PBEsol on rescaled r²SCAN geometries run on one additional O atom incorporated in an amorphous Ta36Si14N50 matrix, mean over cells, most stable site half filled in equilibrium with ideal triplet O2 gas (remark: not checked against measurements; a most stable site has a host atom moved to another place, and a lower one may have been missed; a cell of the glass isn't fully settled; a learned potential made the glass) finished: log10 gas pressure (bar, 25 °C) = -131.1, log10 gas pressure (bar, 100 °C) = -102.8, log10 gas pressure (bar, 400 °C) = -52.8
r2SCAN run on an extra F atom in amorphous W36Si14N50, mean over cells, most stable site half filled in equilibrium with ideal F2 gas (remark: not checked against measurements; the glass itself settled at a site, which makes this unsure; a most stable site has a host atom moved to another place, and a lower one may have been missed; a cell of the glass isn't fully settled; a learned potential made the glass) finished: log10 gas pressure (bar, 25 °C) = -136.9, log10 gas pressure (bar, 100 °C) = -107.6, log10 gas pressure (bar, 400 °C) = -55.8
RPBE on rescaled r²SCAN geometries run on one additional O atom incorporated in an amorphous W39Si23N38 matrix, mean over cells, most stable site half filled in equilibrium with ideal triplet O2 gas (remark: not checked against measurements; a most stable site has a host atom moved to another place, and a lower one may have been missed; a site's energy may be too low, if the glass itself settled; a cell of the glass isn't fully settled; a learned potential made the glass) finished: log10 gas pressure (bar, 25 °C) = -101.3, log10 gas pressure (bar, 100 °C) = -79.0, log10 gas pressure (bar, 400 °C) = -39.5